First-principles data

Crystal, System, Method, Mean bond distance of the stretching bonds [angstrom]
α-cristobalite SiO2(101) with 4.9 single silanols per nm², "band of the O-H stretch of weakly hydrogen-bonded OH bonded to Si (the lower in wavenumber of 2 such; 2 modes per cell) at the reacting site before the step Mo(CO)6 → Mo(CO)5* + CO, 1.6 nm² cell", rev-vdW-DF2, 0.981